First-principles data

crystal	space group	system	method	remark	substitution energy [eV]
trigonal CdO	P3m1, No. 156	Zn replacing Cd (Zn_Cd) (site 2 of 6), 1 in 24	SevenNet-l3i5 (machine-learned potential)	-	-0.68
In4PAs3	Pm	S substituting for P, 1 in 4	r²SCAN+rVV10	doubtful: it includes the strain energy of another functional's geometry	-0.17
orthorhombic MgScTaO₅	Amm2, No. 38	F replacing O (F_O) (site 2 of 6), 1 in 30	DFT-HSE06	-	1.87
tetradymite-type Sb₂SeTe₂	R-3m, No. 166	As replacing Se (As_Se), 1 in 13	DFT (LDA)	doubtful: it includes the strain energy of another functional's geometry	0.92
cubic Ag₇Al	Fm-3m, No. 225	Ga replacing Al (Ga_Al), 1 in 4	DFT-r2SCAN	-	0.17
Heusler TaCo₂Al	-	Ru replacing Co (Ru_Co), 1 in 16	r²SCAN+rVV10	doubtful: it includes the strain energy of another functional's geometry	-0.21
rock-salt GaTe	Fm-3m, No. 225	Au replacing Ga (Au_Ga), 1 in 16	AM05	doubtful: it includes the strain energy of another functional's geometry	0.18
HfNbCr4	F-43m	Mn substituting for Cr, 1 in 16	SevenNet-l3i5 (machine-learned potential)	-	-0.15
tetragonal ordered Y₄Ge₂.₅Sn₀.₅	I-4, No. 82	As replacing Ge (As_Ge) (site 1 of 2), 1 in 10	DFT (LDA)	doubtful: it includes the strain energy of another functional's geometry	-1.11
cubic Pt₆CuSb	Fm-3m, No. 225	Bi replacing Sb (Bi_Sb), 1 in 4	DFT-HSE06	-	0.95
Ni2AuInSb	P3m1	Sn substituting for Sb, 1 in 6	DFT-r2SCAN	-	-0.13
monoclinic La₃Fe₂Sn₇	P2/m, No. 10	Ba replacing La (Ba_La) (next to 4 Fe and 10 Sn), 1 in 6	DFT-HSE06	doubtful: it includes the strain energy of another functional's geometry	0.51
tetragonal AgAlTe₂	I-42d, No. 122	Cd replacing Al (Cd_Al), 1 in 8	DFT (LDA)	-	0.98
TiCo4Au	F-43m	Cu substituting for Au, 1 in 4	PET-OMat-S (machine-learned potential)	-	0.35
monoclinic NbVS₅	P2₁/m, No. 11	W replacing vanadium (W_V), 1 in 4	r²SCAN+D3(BJ)	doubtful: the cells may be in different spin or electronic states, so their differences needn't come from the stated change	0.42
Sn3PtS4Se4	Pm	Al substituting for Sn (next to 3 S and 3 Se), 1 in 6	DFT-r2SCAN	doubtful: it includes the strain energy of another functional's geometry	-0.38
monoclinic Mn₃FeB₄	Pm, No. 6	Cr replacing Fe (Cr_Fe), 1 in 4	DFT-HSE06	doubtful: it includes the strain energy of another functional's geometry	-0.11
half-Heusler TiPtGe	F-43m, No. 216	Ru replacing Ge (Ru_Ge), 1 in 8	DFT-PBEsol	-	4.02
triclinic In₅GaP₆	P1, No. 1	Si replacing P (Si_P) (site 2 of 3), 1 in 18	MACE-MPA-0 (machine-learned potential)	-	1.10
zinc-blende InAs	F-43m	Au substituting for In, 1 in 16	vdW-DF3-opt2	doubtful	1.27
trigonal Pt₃Bi₄Te₂	P31m, No. 157	I replacing Te (I_Te), 1 in 6	DFT-HSE06	-	0.41
monoclinic MnPt₂Ag	P2/m, No. 10	Cu replacing Pt (Cu_Pt), 1 in 16	DFT-r2SCAN	-	0.57
hexagonal CrNi₅	P-62m, No. 189	Al replacing Ni (Al_Ni) (next to 3 Cr and 9 Ni), 1 in 30	DFT-PBEsol	-	-0.84
Ba2Ag4SbAs3	C222	Ge substituting for As (5-fold site), 1 in 9	N12	doubtful: it includes the strain energy of another functional's geometry	0.77